Computed values

When BGaN₂ in #25 is calculated with r²SCAN+rVV10, the volume is 11.1 Å³ per atom. We ran DFT-PBEsol on O₈Ti₂WZr in #47 and found that its volume is 11.2 Å³ per atom.